First-principles data

AlPt (Pm-3m) (on the lattice of NiPt) was studied in r2SCAN, where its density of states within about 0.2 eV of the Fermi level equals 0.296 states/eV per atom. CdHgSSe (P3m1) was studied in PBEsol (remark: without LO-TO splitting), where its top optical phonon equals 257 cm⁻¹. AgGaSeTe (P3m1) (on the lattice of AuGaSeTe) was studied in PBEsol (remark: doubtful), where its density of states within about 0.2 eV of the Fermi level equals 0.096 states/eV per atom. Within PBEsol, Cs2Pt3S2Se2 (Fmm2) (+3% uniaxial strain along [100]) is found to have a lowest optical phonon at the zone centre (negative if imaginary) of 42.78 cm⁻¹.